DFT results

Q: What does DFT (PBEsol) give for WIr3O8 (C2/m, monoclinic) (biaxially strained by +0.75% in the (100) plane)?
A: The computed band gap E_g is 0.0 eV.

Task: estimate the PBE+D3(BJ) result for ordered W0.25Mo0.75S2 (P-6m2, hexagonal) (-0.75% [11-20] uniaxial strain) (remark: doubtful: the k-points may have missed a band edge, or a crossing of bands).
Answer: computed band gap E_g 0.8 eV

Q: What does r2SCAN+D3(BJ) give for Sc3InAl2N6 (Cm, monoclinic) (biaxially strained by -1.5% in the (001) plane)?
A: The computed band gap E_g is 1.5 eV.

Q: What does HSE06@PBE give for silicon(IV) selenide (C2, monoclinic) (+2% (001) biaxial strain, out-of-plane dimension fixed)?
A: The computed band gap E_g is 2.2 eV.
Experiment gives unstrained SiSe2 (phase not stated) a band gap of 2.4 eV.

Q: What does GW (G0W0 from PBE) give for CaMg2Bi2 (P-3m1, trigonal) (-1.5% [0001] uniaxial strain)?
A: The computed band gap E_g is 1.0 eV.

Task: estimate the rev-vdW-DF2 result for ordered Hg0.5Zn0.5Se0.5Te0.5 (P3m1, trigonal) (biaxially strained by +1.5% in the (11-20) plane).
Answer: computed band gap E_g 0.0 eV

Q: What does rSCAN give for Cu2MgMn3O8 (R-3m, rhombohedral)?
A: The computed band gap E_g is 0.2 eV.

Q: What does PBE0@PBE give for a free-standing 2D crystal of zirconium disulphide (+2% in-plane biaxial strain)?
A: The computed band gap E_g is 3.0 eV.

Q: What does DFT (PBEsol) give for a sheet of SrSbSe2Cl?
A: The computed band gap E_g is 0.3 eV.

Task: estimate the DFT-LDA result for TaMoCuAl5 (P4/mmm, tetragonal).
Answer: computed band gap E_g 0.0 eV

Q: What does DFT (PBEsol) give for MnFe2Ni9 (Cmmm) (+3% biaxial strain in the (100) plane)?
A: The computed band gap E_g is 0.0 eV.

Task: estimate the DFT-LDA result for ScGaAl2O6 (R3) (+4.5% biaxial strain in the (0001) plane).
Answer: computed band gap E_g 3.1 eV

Q: What does HSE06@PBE give for RbAlO2 (Pna21)?
A: The computed band gap E_g is 5.4 eV.

Q: What does HSE06@PBE give for ordered In0.5Ga1.5O3 (Cm, monoclinic)?
A: The computed band gap E_g is 3.6 eV.
As measured, In0.5Ga1.5O3 (alloy) has a band gap of 4.55 eV (film).

Task: estimate the DFT (PBEsol) result for IrNiGe (P63/mmc).
Answer: computed band gap E_g 0.0 eV

Task: estimate the DFT-LDA result for β-gallium mononitride (+2.4% (001) biaxial strain, out-of-plane dimension fixed).
Answer: computed band gap E_g 1.6 eV
Experiment gives unstrained GaN (zinc-blende, F-43m) a band gap of 3.27 eV (approximate value).